DFT results

thermal ALD recipe for Ir on Ir(111) (Ir(Me-amd)(CO)2 pulse, purge, Si2H6 pulse, purge), doses: 10 Pa for 2 s then 100 Pa for 10 s, with 5 s purges, Me-amd: N,N'-dimethylacetamidinate
functional: a mean-field microkinetic model on rev-vdW-DF2 (worse than guessing on published processes)
remark: this model missed its lab check; the model has no sink for the precursor's carbon, so any that stays limits growth; no growth of Ir, with solid Si3N4 favoured; that may be false, as this functional puts deposition too far uphill
net number of Ir atoms deposited per unit area per cycle at 100 °C: 0.039 atoms/nm²